formula, space group, case, functional, result
SrY5P2S4, "P-3m1, No. 164", -, PBEsol, bulk modulus B 89 GPa
BaNiO3, P63/mmc, temperature: 300, "Boltzmann equation in PET-MAD, on a structure that the potential relaxed and DFT didn't", "average lattice thermal conductivity at room temperature from the Boltzmann transport equation with a machine-learned potential 16.58 W/m·K; MLIP-BTE lattice thermal conductivity κL in the best-conducting direction at room temperature 43.35 W/m·K; min. principal κL (300 K, BTE, MLIP) 3.19 W/m·K; κL,max/κL,min at room temperature (MLIP, BTE) 13.59; mean lattice contribution to the thermal conductivity at room temperature with all elements monoisotopic (Boltzmann equation, machine-learnt potential) 17.55 W/m·K; mean frequency-normalised phonon linewidth at room temperature from MLIP-based Boltzmann transport 1.34 %"